Simulation summary

F2 La1 Lu3 N2 Se2 (space group Cm, monoclinic) ((010)-plane biaxial strain: +1%) was studied in r2SCAN, where its maximum first-shell bond length around nitrogen equals 2.362 Å and its perpendicular strain ε_⊥ along the (010) normal equals -0.523 %.
Ge1 Se3 Sr2 (space group P-3m1, trigonal) was studied in PBEsol, where its ρ equals 4.934 g/cm3, its average nearest-neighbor distance ⟨d_NN⟩ equals 2.977 Å, its a equals 4.253 Å, its c-axis lattice parameter equals 10.41 Å and its average Ge-site bond length (6 nearest neighbors) equals 2.887 Å.